formula & system & method & remark & result \\
\hline
gallium monoarsenide & Ga vacancy neighboring a S atom occupying an As lattice site, charge 0, spin 1, about Cs symmetry, nucleus: Ga with 4 As at 2.46 to 2.48 Å, 4.5 Å from the atom with the most spin, mean of 2 alike & PBEsol on HSE06 geometries & the ground state is unsure; the isotropic part lacks core polarization & isotropic ⁶⁹Ga hyperfine coupling a 17.1 MHz; axial ⁶⁹Ga hyperfine coupling b (A∥ = a + 2b) 3.78 MHz \\
amorphous In-Ga oxide (In:Ga = 1:1) & Ga atom (bonded to 6 O; 3.87 Å from the defect) at interstitial H (charge -1; as H on metal; nearest metals Ga at 1.5 Å, In at 2.3 Å, Ga at 3.2 Å, In at 3.3 Å and Ga at 3.3 Å) & LAK on r²SCAN geometries & such values missed their lab check; a learned potential made the glass; usually not the lowest form at this charge & quadrupole coupling C_Q of ⁷¹Ga 6.1 MHz \\